Calculated properties

| compound | space group | system | functional | mean outward displacement of first-shell atoms from the defect site [Å] | maximum atomic displacement in the host lattice [Å] |
|---|---|---|---|---|---|
| rock-salt LaSb | Fm-3m | neutral Sb vacancy, 32-atom cell | r2SCAN | 0.067 | 0.067 |
| rhombohedral Al₄ZnPd | R3̄m, No. 166 | neutral vacancy on the palladium sublattice, 24-atom host supercell | PBEsol | -0.075 | 0.189 |